formula & space group & system & functional & remark & result \\
\hline
CH$_3$C(O)$_2$CHC(C)O* → CH$_3$C(O)$_2$CHCO* + C* on Ir(100) & - & - & harmonic transition-state theory on optB88-vdW//rev-vdW-DF2 & the same calculation in rev-vdW-DF2 missed its lab check on barriers & log10 of the forward rate constant in s⁻¹ at 200 °C 3.1; log10 of the forward rate constant in s⁻¹ at 300 °C 5.0; log10 of the forward rate constant in s⁻¹ at 400 °C 6.3; log₁₀(k_−1/s⁻¹), reverse step, per site with θ = 1 for each reacting adsorbate, T = 300 °C -0.3 \\
aqueous cleavage of the Ge-Ge bond of Ge(OH)-Ge at a corner of a ten-atom cage cut from germanium and capped with H, as on a (111) face (a cluster model of germanium) by F⁻ & - & microsolvated by 3 additional H2O, c(etchant) = 1 mol/L, direct path without an adduct & PBE0-D3(BJ)/SMD//B3LYP-D4 & this method missed its lab check; ωB97M-V's barriers for Ge and SiGe are far above those from measured etch rates & Gibbs free energy of activation ΔG‡ at 25 °C for the greatest climb from the reactants or any previously reached minimum 140.4 kJ mol⁻¹; log10 of the Eyring rate constant per bond (s⁻¹) at 25 °C and 1 M etchant -11.8 \\
magnesium zinc oxide (MgZnO$_2$) & Pmc2$_1$, No. 26 & platinum substituting for zinc (Pt$_{\mathrm{Zn}}$), ordered alloy & DD-RSH-CAM & - & shortest Pt–O separation, defect charge 0 2.12 Å; Pt off-site displacement, q = 0 0.21 Å; shortest Pt–O separation, defect charge -1 2.05 Å; Pt off-site displacement, q = -1 0.66 Å; shortest Pt–O separation, defect charge -2 2.02 Å; Pt off-site displacement, q = -2 0.92 Å \\
a-Ga-Zn-O (cation ratio Ga:Zn = 1:5) & - & Zn atom (bonded to 4 O; 3.91 Å from the defect) at an O vacancy holding one H (charge +1; as H on metal; the missing O was bonded to 4 Zn; nearest metals Zn at 1.8 Å, Zn at 1.9 Å, Zn at 2.6 Å, Zn at 2.7 Å and Zn at 3.1 Å) & HSE06 on r²SCAN geometries & such values missed their lab check; a learned potential made the glass & zinc-67 quadrupolar coupling C_Q -49.0 MHz \\
bare α-Al2O3(1-102) & - & ordered monolayer of C6H6O (R-OH → RO* + H*, R = phenyl, H* on a surface anion), 2.74 molecules per nm², 2 per cell & rev-vdW-DF2 & this kind of calculation missed its lab check & monolayer thickness (top atom of the uncoated surface to top atom of the molecules, excluding H) 3.6 Å \\
bimolecular gas-phase exchange SiCl$_2$(CH$_2$CH$_3$)$_2$ + Zn(C$_2$H$_5$)$_2$ → SiCl(CH$_2$CH$_3$)$_3$ + Zn(C$_2$H$_5$)Cl & - & - & CCSD(T)//ωB97X-D3(BJ) & not checked against measurements & enthalpy of reaction at 298 K -65.2 kJ mol⁻¹ \\
clean TiC(100) & - & ordered monolayer of the carboxylic acid C13H26O2 (R-COOH → RCOO* + ½ H2, R = dodecyl), 5.36 molecules/nm², 1 per cell & optB88-vdW on rev-vdW-DF2 geometries & this kind of calculation missed its lab check; such changes were mostly too negative; noisy by about 0.05 eV & work function shift relative to the uncoated surface -0.34 eV \\
rhodium monosilicide & Pnma, No. 62 & interstitial argon (Ar$_{\mathrm{i}}$) diffusion, kick-out ground state (Ar replacing Si), along [010], the fastest direction, Ar partial pressure 1 bar, assuming infinite dilution and no compound & RPBE + harmonic transition-state theory on rescaled r²SCAN geometries and vibrations & not checked against measurements; the small cell strains the interstitial, raising its energy; the small cell strains the saddle, raising its energy; one saddle of the network is mostly a move of host atoms, with an assumed prefactor; a lower path may have been missed & log₁₀[Φ/(atoms m⁻¹ s⁻¹)] at 100 °C -127.9; log₁₀[Φ/(atoms m⁻¹ s⁻¹)] at 400 °C -64.4; log₁₀[Φ/(atoms m⁻¹ s⁻¹)] at 800 °C -34.8 \\